{"compound": "H-terminated Si(100)-(2×1), one H per surface dimer atom", "system": "reaction Si-H* + AsH3 → Si-AsH2* + H2, 1.18 nm² cell, gas at 10 Pa", "method": "transition-state theory on r2SCAN+rVV10", "remark": "this method missed its lab check on sticking probabilities; with estimated vibrations", "log10 of the first-order pre-exponential factor for reaction of the adsorbed species in s⁻¹ at 250 °C": 12.0, "log10(k/s⁻¹) from the adsorbed state at 250 °C": -6.7}
{"compound": "F/NH-terminated amorphous Si₃N₄ (4.3 F nm⁻², 4.3 NH nm⁻²)", "system": "reaction HfCp(NMe2)3 → Hf(C5H5)(NMe2)2* + NMe2* (opening one of the surface's Si-N bonds; HfCp(NMe2)3 = (cyclopentadienyl)tris(dimethylamido)hafnium), 1.16 nm² cell, gas at 10 Pa", "method": "transition-state theory on r2SCAN+rVV10", "remark": "this method missed its lab check on sticking probabilities; a higher saddle may lie on the way; crowded by its periodic images; its edge-sharing tetrahedra may be unusually reactive; one patch of a glass that a learned potential made; the adsorbed molecule has a nearly broken bond; the saddle covers only part of the step; the slab has a lower form; with estimated vibrations", "log10 of the first-order pre-exponential factor for reaction of the adsorbed species in s⁻¹ at 250 °C": 12.5, "log10(k/s⁻¹) from the adsorbed state at 250 °C": 9.3}
{"compound": "amorphous Al₂O₃ surface bearing 7.2 OH groups per nm²", "system": "reaction GeCl4 → GeCl3* + Cl*, 1.11 nm² cell, gas at 10 Pa", "method": "transition-state theory on r2SCAN+rVV10", "remark": "this method missed its lab check on sticking probabilities; a lower path may exist; includes a surface proton's move; one patch of a glass that a learned potential made; the saddle may be that of another motion; the slab has a lower form; with estimated vibrations", "log10 of the first-order pre-exponential factor for reaction of the adsorbed species in s⁻¹ at 250 °C": 12.5, "log10(k/s⁻¹) from the adsorbed state at 250 °C": 4.8}
{"compound": "bare WC(0001), ending in W", "system": "reaction Hf(NMe2)4 → Hf(NMe2)3* + NMe2* (Hf(NMe2)4 = tetrakis(dimethylamido)hafnium), 0.88 nm² cell, gas at 10 Pa", "method": "transition-state theory on r2SCAN+rVV10", "remark": "this method missed its lab check on sticking probabilities; crowded by its periodic images; with estimated vibrations", "log10 of the first-order pre-exponential factor for reaction of the adsorbed species in s⁻¹ at 250 °C": 13.4, "log10(k/s⁻¹) from the adsorbed state at 250 °C": 4.9}
{"compound": "bare Ru(0001)", "system": "reaction Ru(chd)(CO)3 → Ru(chd)(CO)2* + CO* (Ru(chd)(CO)3 = tricarbonyl(1,3-cyclohexadiene)ruthenium) at a full inhibitor layer of (dimethylamino)trimethylsilane (bound by SiMe3(NMe2) → SiC5H14N* + ½ H2; 1.9 per nm²), less one molecule per cell,, 1.57 nm² cell, gas at 10 Pa", "method": "transition-state theory on r2SCAN+rVV10", "remark": "not checked against measurements; the inhibitors move aside, over an unknown barrier; with estimated vibrations", "log10 of the first-order pre-exponential factor for reaction of the adsorbed species in s⁻¹ at 250 °C": 13.1, "log10(k/s⁻¹) from the adsorbed state at 250 °C": 11.9}
{"compound": "amorphous SiO₂ surface bearing 4.1 OH groups per nm²", "system": "reaction O-[C5H13O2Si]* + RuCp2 → O-Ru(C5H5)* + [C5H13O2Si]C5H5 (RuCp2 = bis(cyclopentadienyl)ruthenium) at a full inhibitor layer of trimethoxy(propyl)silane (bound by Si(nPr)(OMe)3 + H* → SiC5H13O2* + CH4O; 2.8 per nm²), less one molecule per cell,, 1.45 nm² cell, gas at 10 Pa", "method": "transition-state theory on r2SCAN+rVV10", "remark": "not checked against measurements; a higher saddle may lie on the way; from a constrained structure, not a true saddle; one patch of a glass that a learned potential made; the slab has a lower form; with estimated vibrations", "log10 of the first-order pre-exponential factor for reaction of the adsorbed species in s⁻¹ at 250 °C": 11.6, "log10(k/s⁻¹) from the adsorbed state at 250 °C": -24.4}
{"compound": "clean (110) facet of W", "system": "reaction [C11H19O2]* + Hf(NMe2)4 → NMe2* + [C11H19O2]Hf(NMe2)3* (Hf(NMe2)4 = tetrakis(dimethylamido)hafnium) at a full inhibitor layer of 2,2,6,6-tetramethyl-3,5-heptanedione (enol) (bound by Hthd → C11H19O2* + ½ H2; 1.3 per nm²), 1.48 nm² cell, gas at 10 Pa", "method": "transition-state theory on r2SCAN+rVV10", "remark": "not checked against measurements; from a constrained structure, not a true saddle; with estimated vibrations", "log10 of the first-order pre-exponential factor for reaction of the adsorbed species in s⁻¹ at 250 °C": 8.5, "log10(k/s⁻¹) from the adsorbed state at 250 °C": -38.9}
{"compound": "clean TiN(100)", "system": "reaction [C5HF6O2]* + Ru(EtCp)2 → EtCp* + [C5HF6O2]Ru(EtCp)* (Ru(EtCp)2 = bis(ethylcyclopentadienyl)ruthenium) at a full inhibitor layer of hexafluoroacetylacetone (enol) (bound by Hhfac → C5HO2F6* + ½ H2; 2.8 per nm²), 1.78 nm² cell, gas at 10 Pa", "method": "transition-state theory on r2SCAN+rVV10", "remark": "not checked against measurements; from a constrained structure, not a true saddle; its electronic state is in doubt; with estimated vibrations", "log10 of the first-order pre-exponential factor for reaction of the adsorbed species in s⁻¹ at 250 °C": 13.5, "log10(k/s⁻¹) from the adsorbed state at 250 °C": -66.4}
{"compound": "clean (110) facet of Mo", "system": "reaction MoOCl4 → MoOCl3* + Cl* at a full inhibitor layer of butanal (bound by butanal → C4H7O* + ½ H2; 5.9 per nm²), 1.54 nm² cell, gas at 10 Pa", "method": "transition-state theory on r2SCAN+rVV10", "remark": "not checked against measurements; an unconfirmed saddle; each molecule is taken to wait as the bound ion; the adsorbed precursor is ionized, so this holds only at about one per cell; the inhibitors move aside, over an unknown barrier; with estimated vibrations", "log10 of the first-order pre-exponential factor for reaction of the adsorbed species in s⁻¹ at 400 °C": 12.2, "log10(k/s⁻¹) from the adsorbed state at 400 °C": -2.6}
{"compound": "amorphous HfO₂ surface bearing 6.7 OH groups per nm²", "system": "reaction [C4H4N]* + Hf(NMe2)4 → NMe2* + [C4H4N]Hf(NMe2)3 (Hf(NMe2)4 = tetrakis(dimethylamido)hafnium) at a full inhibitor layer of pyrrole (bound by pyrrole + OH* → C4H4N* + H2O; 3.3 per nm²), less one molecule per cell,, 1.19 nm² cell, gas at 10 Pa", "method": "transition-state theory on r2SCAN+rVV10", "remark": "not checked against measurements; from a constrained structure, not a true saddle; one patch of a glass that a learned potential made; the products lie above the transition state; with estimated vibrations", "log10 of the first-order pre-exponential factor for reaction of the adsorbed species in s⁻¹ at 250 °C": 7.5, "log10(k/s⁻¹) from the adsorbed state at 250 °C": -0.1}
{"compound": "clean (111) facet of Cu", "system": "reaction [C5H4N]* + HfCp(NMe2)3 → NMe2* + [C5H4N]Hf(C5H5)(NMe2)2* (HfCp(NMe2)3 = (cyclopentadienyl)tris(dimethylamido)hafnium) at a full inhibitor layer of pyridine (bound by pyridine → C5H4N* + ½ H2; 4.7 per nm²), less one molecule per cell,, 1.48 nm² cell, gas at 10 Pa", "method": "transition-state theory on r2SCAN+rVV10", "remark": "not checked against measurements; a surface atom is drawn up, over an unknown barrier; from a constrained structure, not a true saddle; with estimated vibrations", "log10 of the first-order pre-exponential factor for reaction of the adsorbed species in s⁻¹ at 250 °C": 12.7, "log10(k/s⁻¹) from the adsorbed state at 250 °C": -20.1}
{"compound": "amorphous MoO3 with 4.1 OH per nm² (a model of molybdenum's native oxide)", "system": "reaction O-H* + Mo(NtBu)2(NMe2)2 → O-Mo(NtBu)(NHtBu)(NMe2)2* (Mo(NtBu)2(NMe2)2 = bis(tert-butylimido)bis(dimethylamido)molybdenum), 1.46 nm² cell, gas at 10 Pa", "method": "transition-state theory on r2SCAN+rVV10", "remark": "this method missed its lab check on sticking probabilities; a lower path may exist; an electron probably moves on adsorption; one patch of a glass that a learned potential made; the adsorbed molecule is an ion; with estimated vibrations", "log10 of the first-order pre-exponential factor for reaction of the adsorbed species in s⁻¹ at 250 °C": 9.3, "log10(k/s⁻¹) from the adsorbed state at 250 °C": 6.4}